Simulation summary

At the an optimally tuned hybrid (PBE-based, with a spin-orbit correction) level, monoclinic CaYO<sub>4</sub>N in No. 8 shows a calculated energy difference ΔE<sub>g</sub> between the smallest direct and fundamental band gaps using the optimally tuned (OT) hybrid of 0.22 eV.
At the DFT (r2SCAN) level, tetragonal Fe<sub>2</sub>LaAs<sub>2</sub> in No. 139 shows a crystallographic density D<sub>x</sub> of 7.03 g cm⁻³, an energy above the convex hull of competing phases of 57 meV atom⁻¹, a cohesive energy of the solid of 4.52 eV/atom and a density of states at the Fermi energy of 0.33 per eV per atom.